Computed values

Crystal & Space group & Case & Theory & EA [eV] \\
\hline
Ga3Te2Se & Cm & sheet, 2 layers & r2SCAN+rVV10 & 3.7 \\
orthorhombic silver selenide(100) surface & - & t$_{film}$ = 9.0 Å & PBEsol & 4.3 \\